| Crystal | Symmetry | Case | Method | Remark | Result |
|---|---|---|---|---|---|
| Sb2Te2O7 | C2/m | - | MACE-MPA-0 (machine-learned potential) | without LO-TO splitting | ω_max(Γ) 676 cm^-1 |
| CaRhSn | P4/nmm, no. 129 | - | HSE12s | - | calculated band-gap energy 0.0 eV |
| AgCuMgSnTe4 | I-4 | -1% uniaxial strain along [001] | GW (G₀W₀@HSE06) | - | calculated min. direct gap 0.902 eV |
| Al5P2As2Sb | I-4m2 | - | GGA-PBEsol | - | E_f -0.4 eV per atom |